First-principles data

Q: What does r2SCAN+rVV10 on rescaled rev-vdW-DF2 geometries give for titanium substituting for a single silicon atom 0.6 Å beneath the nickel-terminated (100) surface of delta-Ni2Si (axes b < a < c) (remark: the same calculation in rev-vdW-DF2 missed its lab check on pure metals)?
A: The E_seg (vs. equivalent site 3.5 Å deep, negative when this site is preferred) is 0.31 eV.

Q: What does RPBE//rev-vdW-DF2 give for the dissociation of adsorbed Al(N(CH3)2)2Br into adsorbed Al(N(CH3)2)Br and N(CH3)2 on Al/Sc-terminated Al3Sc(111)?
A: The forward activation barrier from the adsorbed reactant is 0.71 eV and the TS energy vs. gas-phase reactant is 0.14 eV.

Task: estimate the scalar-relativistic MP2 result for a pair of neutral H and Pb atoms in vacuum (lowest electronic state found, relative to the separate atoms) (remark: not checked against measurements; lacks spin-orbit coupling, which matters here).
Answer: interatomic potential at 1 Å 11.10 eV, interatomic potential at 1.1 Å 6.116 eV, interatomic potential at 1.2 Å 2.857 eV, interatomic potential at 1.3 Å 0.737 eV, interatomic potential at 1.4 Å -0.619 eV and interatomic potential at 1.5 Å -1.459 eV

Q: What does RPBE + defect scattering theory give for substitutional rhodium in gold (Fm-3m)?
A: The residual resistivity per atomic percent in the dilute limit is 2.71 μΩ cm per at.%.

Task: estimate the rev-vdW-DF2 result for an ordered monolayer of the thiol C11H24S (R-SH → RS* + ½ H2, R = undecyl) on clean W(110) (3.54 molecules per nm², 1 per cell) (remark: this kind of calculation missed its lab check).
Answer: monolayer thickness (top atom of the uncoated surface to top atom of the molecules, excluding H) 11.4 angstrom

Task: estimate the LAK on r2SCAN geometries result for an In atom (neighbours O at 2.05, 2.07, 2.25, 2.41 and 2.53 Å; nearest metal In at 3.34 Å; 1.97 Å from the defect) at an O vacancy (charge +1; the missing O was bonded to 2 In and 1 Ga; nearest metals In at 1.9 Å, In at 2.0 Å, Ga at 2.6 Å, Ga at 2.7 Å and In at 3.5 Å) in amorphous InGaZnO4 (remark: a learned potential made the glass).
Answer: s-orbital spin population in the atom's PAW sphere 0.058 electrons, p-electron spin moment of the atom within its PAW sphere 0.057 electrons and d spin density integrated over the atom's PAW sphere 0.008 electrons

Q: What does LC-ωPBE-D3(BJ)/SMD//B3LYP-D4 with no outer waters give for the aqueous equilibrium [Zn(C3H2O4)(H2O)4] + C3H2O4²⁻ ⇌ [Zn(C3H2O4)2(H2O)]²⁻ + 3 H2O (ligand, in any protonation state: malonate) (remark: the same calculation in ωB97M-V/SMD missed its lab check; the method's mean absolute error on like measurements is 8.8 log units)?
A: The decadic logarithm of the complexation constant at 25 °C is 12.2.

Q: What does r2SCAN+rVV10 give for a short-circuited Nb(110)/wurtzite AlN(0001)/Nb(110) capacitor (8 cation planes thick, bcc Nb strained to fit the film, abrupt single-domain model, planes counted from the interface that the polarization points away from) (remark: not checked against measurements)?
A: The average cation Bader charge in cation layer 1 is 2.39 e, the average cation Bader charge in cation layer 2 is 2.40 e, the average cation Bader charge in cation layer 3 is 2.40 e, the average cation Bader charge in cation layer 4 is 2.40 e, the average cation Bader charge in cation layer 5 is 2.40 e and the average cation Bader charge in cation layer 6 is 2.40 e.

Task: estimate the PBE0-D3(BJ)//ωB97X-D3(BJ) result for the gas-phase electron–AlCl2(OSiH3) collision process yielding the AlCl(OSiH3)⁺ fragment ion, a neutral Cl atom and 2 free electrons (remark: not checked against measurements).
Answer: thermochemical threshold Eth(0 K) 12.43 eV

Q: What does r2SCAN+rVV10//rev-vdW-DF2 give for the RhF6(a) + SiCl3(a) → RhF5(a) + SiCl3F(a) step at the silicon-terminated (011) plane of the MnP-type phase of RhSi (indexed with b < a < c) (remark: the same calculation in rev-vdW-DF2 missed its lab check; no saddle, as the path falls straight to the products; further bonds break past the saddle)?
A: The proposed-path barrier height with the reactants adsorbed far apart as the zero of energy is 0.82 eV.

Q: What does transition-state theory on PBE0-D3(BJ) with Lindemann falloff give for the gas-phase reaction Al(C2H5)2F → AlH(C2H5)F + C2H4 (remark: the same calculation in ωB97M-V missed its lab check on main-group rates; the saddle lies below the separated products)?
A: The log10 of the first-order rate constant in s⁻¹ at 300 °C under 100 Pa of N2 is -0.1.

Q: What does ωB97M-V//ωB97X-D3(BJ) give for gaseous PtOF⁺ (cation of: fluorooxoplatinum)?
A: The ground-state multiplicity is 3.